Simulation summary

- corundum (Al2O3), Zr on the Al site, neutral, 1 unpaired electron: PBEsol nearest-neighbor Zr–O distance 1.98 Å, interatomic distance r_Zr–O (2nd nearest O) 2.06 Å, interatomic distance r(Zr–O) to the 3rd closest O atom 2.08 Å, distance between Zr and its 4th closest O neighbour 2.18 Å, distance between Zr and its 5th closest O neighbour 2.18 Å, distance between Zr and its 6th closest O neighbour 2.20 Å